1. Mg3Pd2Au3 (Pmmm): r²SCAN states at the Fermi level 0.32 per eV per atom
2. cubic Np3AgTl4O12 (Im-3m): r²SCAN+U states at the Fermi level 0.28 per eV per atom
3. cubic Cr4NbTi (F-43m): r²SCAN states at the Fermi level 0.55 per eV per atom
4. cubic Mo2WV (Fm-3m): r²SCAN states at the Fermi level 0.47 per eV per atom
5. orthorhombic Zr2Y (Cmcm): r²SCAN states at the Fermi level 0.94 per eV per atom
6. monoclinic Ni2Sc3Y (C2/m): r²SCAN states at the Fermi level 0.72 per eV per atom
7. La2MgPd4Zn3 (P-4m2): r²SCAN states at the Fermi level 0.45 per eV per atom
8. tetragonal Sr4As2N (I4/mmm): r²SCAN+rVV10 states at the Fermi level 0.48 per eV per atom
9. Y2Pd3GaGe4 (P-4m2): r²SCAN states at the Fermi level 0.23 per eV per atom
10. tetragonal Mn4ZrYGe4 (P4/mmm): r²SCAN states at the Fermi level 0.49 per eV per atom
11. orthorhombic IrNiSr2Ge2 (Ibam): r²SCAN+rVV10 states at the Fermi level 0.44 per eV per atom
12. rhombohedral Tl2Cs4O (R-3m): r²SCAN states at the Fermi level 0.36 per eV per atom